Computed values

Formula & Symmetry & System & Functional & Mean outward displacement of first-shell atoms from the defect site [Å] & Maximum atomic displacement in the host lattice [Å] \\
\hline
Al3PAs2 & Imm2, orthorhombic & neutral V_Al center (next to 2 As and 2 P), 30-atom cell & PBE & -0.063 & 0.096 \\